First-principles data

Task: estimate the r2SCAN result for Ca3O6RhSc (R-3c).
Answer: calcium electric field gradient (Vzz) -1.24 ×10²¹ V/m², EFG asymmetry parameter η at the Ca site 0.83, magnitude of the Ca quadrupole coupling constant 1.23 MHz, highest Ca NQR frequency 0.243 MHz, scandium electric field gradient (Vzz) -5.28 ×10²¹ V/m² and EFG asymmetry parameter η at the Sc site 0.00

Task: estimate the r2SCAN+U+rVV10 result for Cl6InK2V (P-1).
Answer: ΔEf -1.68 eV/atom

Task: estimate the r2SCAN result for AlCa3Mg2 (Cmmm).
Answer: shortest Ca–Al distance 3.22 Å and shortest Ca–Mg distance 3.31 Å

Task: estimate the r2SCAN+rVV10 result for Zn(IO3)2·2H2O (P-1).
Answer: band gap pressure coefficient -53.5 meV/GPa, theoretical band gap volume deformation potential 1.84 eV, theoretical change in the smallest direct energy gap per unit volumetric strain 1.04 eV and bulk modulus of elasticity 34.3 GPa

Task: estimate the HSE06 result for Ca3Ni2Cu2Sb4 (P-3m1).
Answer: theoretical band gap in the presence of spin-orbit coupling 0.00 eV

Q: What does r2SCAN give for MgHfZn6 (Amm2)?
A: The imaginary part of the interband dielectric function at 3 eV is 16 and the imaginary part of the interband dielectric function at 5 eV is 7.4.

Q: What does r2SCAN give for As2O6TiZn (Pm)?
A: The zinc electric field gradient (Vzz) is 7.66 ×10²¹ V/m², the EFG asymmetry parameter η at the Zn site is 0.11, the magnitude of the Zn quadrupole coupling constant is 22.6 MHz, the highest Zn NQR frequency is 6.77 MHz, the titanium electric field gradient (Vzz) is 5.64 ×10²¹ V/m² and the EFG asymmetry parameter η at the Ti site is 0.54.

Q: What does r2SCAN give for Au3CaY (Cmcm)?
A: The D(EF) is 0.63 per eV per atom.

Q: What does r2SCAN give for Ag6Zn3Al2 (R-3m)?
A: The shortest Ag–Al distance is 2.77 Å and the shortest Ag–Zn distance is 2.77 Å.

Q: What does r2SCAN give for NbS4Sn2Ta (P-6m2)?
A: The resistivity × MFP, worst axis is 117 ×10⁻¹⁶ Ω m².

Q: What does r2SCAN give for KO2 (potassium superoxide) (P21/c)?
A: The stiffness coefficient c11 is 43.7 GPa, the stiffness coefficient c12 is 10.1 GPa, the stiffness coefficient c13 is 26.1 GPa, the stiffness coefficient c22 is 57.2 GPa, the stiffness coefficient c23 is 11.2 GPa and the stiffness coefficient c33 is 45.0 GPa.

Q: What does r2SCAN give for BaGaPt2Zn (I-4m2)?
A: The stiffness coefficient c11 is 124 GPa, the stiffness coefficient c12 is 59.2 GPa, the stiffness coefficient c13 is 79.9 GPa, the stiffness coefficient c33 is 120 GPa, the stiffness coefficient c44 is 32.6 GPa and the stiffness coefficient c66 is 11.7 GPa.

Task: estimate the r2SCAN+rVV10 shifted to the HSE06 gap result for Bi2Cs2InLi (Ibam).
Answer: refractive index in the long-wavelength limit 3.13, electronic dielectric constant 9.78, n at 589 nm 3.79, Δn(λ → ∞) 0.359, double refraction for 589 nm light 0.486 and photon energy at which the direct absorption coefficient reaches 1 μm⁻¹ 1.14 eV

Q: What does r2SCAN give for Ba2AuGa4Ge3 (P-4m2)?
A: The average atomic basin volume of barium from Bader analysis is 26.0 Å³, the average atomic basin volume of gold from Bader analysis is 26.8 Å³, the average atomic basin volume of gallium from Bader analysis is 19.1 Å³ and the average atomic basin volume of germanium from Bader analysis is 24.6 Å³.

Task: estimate the r2SCAN result for Ca2SiF8 (C2/m).
Answer: hole effective mass mh* at 9° from the (001) normal 3.4 m0 and hole effective mass at 9° from the a axis 14 m0

Task: estimate the r2SCAN result for chalcopyrite magnesium silicon arsenide (I-42d).
Answer: average Mg Bader charge 1.60 e, average Si Bader charge 1.38 e and average As Bader charge -1.49 e

Q: What does r2SCAN+rVV10 give for Ag4GeSb3Sr2 (P-4m2)?
A: The average volume per atom is 24.6 Å³/atom.

Task: estimate the r2SCAN result for O6PtRa2Y (Fm-3m).
Answer: Pt spin moment magnitude (with SOC) 0.19 Bohr magnetons and total spin moment (SOC included) 0.56 μB per formula unit

Q: What does r2SCAN+rVV10 give for La2Na3NpSe6 (C2/m)?
A: The theoretical Eg^dir is 1.39 eV.

Task: estimate the r2SCAN result for FeGeH2Pu (Cmcm).
Answer: average volume per atom 12.1 Å³/atom

Q: What does r2SCAN give for Li6CeU2N6 (P-3)?
A: The theoretical VBM-to-CBM gap of the insulating spin channel is 2.27 eV.

Q: What does r2SCAN+rVV10 give for RbCuIrCl6 (C2)?
A: The conduction-band density-of-states effective mass is 10 m0, the effective conduction band density of states (300 K) is 8.2e+20 cm⁻³, the energy separation to the next conduction band of the same spin is 2.03 eV, the exchange splitting between the conduction band minima of the two spin channels is 2.05 eV, the mh* is 7.5 m0 and the m*_DOS,h is 5.2 m0.

Task: estimate the r2SCAN result for Co2Pd3 (R-3m).
Answer: imaginary part of the interband dielectric function at 0.5 eV 87, imaginary part of the interband dielectric function at 0.75 eV 71, imaginary part of the interband dielectric function at 1 eV 54, imaginary part of the interband dielectric function at 1.25 eV 40, imaginary part of the interband dielectric function at 1.5 eV 31 and imaginary part of the interband dielectric function at 2 eV 20

Q: What does r2SCAN give for Ag3Sb (Pmm2)?
A: The CIE L* is 84, the a* coordinate in CIELAB color space is -1, the b* is 4 and the C* is 4.